* Mo(110)-(2×1)-O (0.5 ML, threefold hollow sites), HfCl4 adsorbed on a full inhibitor layer of (dimethylamino)trimethylsilane (bound by SiMe3(NMe2) → SiC3H9* + C2H6N*; 1.1 per nm²), less one molecule per cell,, slab cell with a surface area of 1.82 nm²: r2SCAN+rVV10 nearest-neighbor distance from the molecule's Hf to surface Mo 3.15 Å, nearest-neighbor distance from the molecule's Hf to surface O 2.13 Å, precursor Hf height relative to the top of the undisturbed layer (highest heavy atom) -0.9 Å, Bader net charge of the adsorbate -0.02 e